1. Ga4AlN5 [#119], at 2 GPa: PET-OMat-S+D3(BJ) (machine-learned potential) directionally averaged lattice thermal conductivity κ_L at room temperature 119.0 W m-1 K-1, basal-plane (⊥ c) lattice thermal conductivity at room temperature 136.8 W m-1 K-1, lattice thermal conductivity (κ_xx + κ_yy + κ_zz)/3 at room temperature with one isotope per element 134.6 W m-1 K-1
2. MgCd3TeS2Se [Pm]: PET-MAD-S 1.6 (machine-learned potential) polycrystalline shear wave velocity 1.768 km s⁻¹, elastic Debye temperature θ_D 195.5 K
3. Cd3Zn3SeTe5 [#156], at 1.5 GPa: Stillinger-Weber (force field) lowest optical-branch frequency at the BZ center (negative for an imaginary mode) 27.66 cm^-1
4. Cd2MgZn3S6 [P1]: r²SCAN static dielectric constant ε_0 8.4
5. Ca2Rh3Pt2B4 [Fmmm]: BEEF-vdW enthalpy of formation -0.53 eV/atom
6. InGa3N3As [Cm], +3% biaxial strain in the (010) plane: DFT-LDA V/N 15.0 Å³ per atom
7. In2NP [#160]: HSE DOS near E_F (about ±0.2 eV) 0.069 states/eV per atom
8. MgGa2Se4 [#166], on the lattice of MgAl2Se4: rVV10 lowest optical-branch frequency at the BZ center (negative for an imaginary mode) 33.93 cm^-1
9. K2TeBr4I2 [#87]: HISS calculated energy band gap 2.60 eV
10. Al3PAs2 [#156]: GW (G0W0 from r2SCAN) calculated energy band gap 2.44 eV
11. TiPd2Zn [#123]: GGA-PBEsol enthalpy of formation -0.56 eV/atom
12. CaNi [#194]: PBEsol+DMFT largest long-lived d-shell local moment in the paramagnetic state 0.136 μ_B, maximum instantaneous local moment of a d shell 0.889 μ_B, quasi-particle mass in units of the bare band mass 1.353
13. GaAlPSb [#115]: r²SCAN (remark: without LO-TO splitting) highest phonon wavenumber at q = 0 (without LO–TO splitting) 404 cm^-1
14. Nb2Ti2CN3 [P2/m], on the lattice of Nb2Mo2CN3: r²SCAN electron-phonon resistivity at 300 K 61.3 μΩ-cm
15. InAl3N3Sb [Pm], on the lattice of InAl3N3As: HSE lowest optical-branch frequency at the BZ center (negative for an imaginary mode) 31.78 cm^-1
16. Ba3CaSe4 [#65]: r²SCAN V/N 34.1 Å³ per atom
17. NbSe [#194], on the lattice of NbS: GGA-PBEsol (remark: without LO-TO splitting) highest phonon wavenumber at q = 0 (without LO–TO splitting) 320 cm^-1
18. BaEu4Sc [#123]: GGA-PBEsol (remark: without LO-TO splitting) highest phonon wavenumber at q = 0 (without LO–TO splitting) 155 cm^-1
19. RbRhSe2 [R-3m]: r²SCAN (remark: without LO-TO splitting) highest phonon wavenumber at q = 0 (without LO–TO splitting) 230 cm^-1
20. rhombohedral graphite (C) [#166], +2.25% shear strain between [1-100] and [11-20]: DFT-LDA lowest optical-branch frequency at the BZ center (negative for an imaginary mode) 880.9 cm^-1
21. Ti2Pd3 [#12]: HSE (remark: doubtful: it relaxed to a cell whose proportions differ from the given one's by over 8%) enthalpy of formation -0.68 eV/atom
22. TaMo4 [I4/m]: HSE (remark: without LO-TO splitting) highest phonon wavenumber at q = 0 (without LO–TO splitting) 273 cm^-1
23. Li3Sb [#225], +3.6% shear strain between [110] and [001]: GGA-PBEsol (remark: without LO-TO splitting) highest phonon wavenumber at q = 0 (without LO–TO splitting) 367 cm^-1
24. Co4Rh [I4/m], +1% biaxial strain in the (001) plane: GGA-PBEsol calculated energy band gap 0.00 eV